Computed values

Calculations on the (112) twin boundary in MnP-type NiSi with DFT-r2SCAN yield a minimum Ni-Ni distance of 2.59 angstrom, a minimum Ni-Si distance of 2.20 angstrom and a minimum Si-Si distance of 2.49 angstrom.
With DFT-r2SCAN, we obtain for the Σ27 (115)[1-10] symmetric tilt grain boundary in fluorite NiSi2 a minimum Ni-Ni distance of 2.52 angstrom, a minimum Ni-Si distance of 2.23 angstrom and a minimum Si-Si distance of 2.39 angstrom.